{"compound": "O at the symmetric Σ5 (310)[001] tilt GB in W (bcc)", "system": "interstitial solute, areal density 1.26 nm⁻²", "method": "PBEsol + spin-orbit coupling + Landauer transport", "remark": "the same calculation in r2SCAN missed its lab check on pure metals' clean boundaries; may not be converged", "segregation-induced change in GB specific resistance [fΩ m²]": 0.22, "resistance–area product (RA) [fΩ m²]": 1.46, "mean electron reflectance [%]": 54.0, "G/A (Landauer) [×10¹⁵ S/m²]": 0.3707}
{"compound": "titanium at a Σ5 (001) twist grain boundary in face-centered cubic iridium", "system": "solute in place of Ir, solute density per area 1.35 nm⁻²", "method": "PBEsol + Landauer transport", "remark": "the same calculation in r2SCAN missed its lab check on pure metals' clean boundaries; may not be converged", "segregation-induced change in GB specific resistance [fΩ m²]": 0.073, "resistance–area product (RA) [fΩ m²]": 0.673, "mean electron reflectance [%]": 57.9, "G/A (Landauer) [×10¹⁵ S/m²]": 0.8597}
{"compound": "manganese as an impurity at the Σ = 11 (113) symmetrical tilt boundary about [1-10] in b.c.c. molybdenum", "system": "solute in place of Mo, solute density per area 1.01 nm⁻²", "method": "PBEsol + Landauer transport", "remark": "the same calculation in r2SCAN missed its lab check on pure metals' clean boundaries; what a magnetic solute adds depends strongly on the functional; the functionals differ on the solute's moment; may not be converged; its magnetic state is unsure", "segregation-induced change in GB specific resistance [fΩ m²]": 0.021, "resistance–area product (RA) [fΩ m²]": 0.837, "mean electron reflectance [%]": 51.3, "G/A (Landauer) [×10¹⁵ S/m²]": 0.6131}
{"compound": "Sn at the Σ3 (111)[1-10] symmetric tilt grain boundary (coherent twin) in fcc Rh", "system": "substituting for Rh, 5.33 solute atoms per nm²", "method": "PBEsol + Landauer transport", "remark": "the same calculation in r2SCAN missed its lab check on pure metals' clean boundaries; the solute hardly binds there; the solute's site lies off the boundary plane; may not be converged", "segregation-induced change in GB specific resistance [fΩ m²]": 0.306, "resistance–area product (RA) [fΩ m²]": 0.384, "mean electron reflectance [%]": 45.9, "G/A (Landauer) [×10¹⁵ S/m²]": 1.195}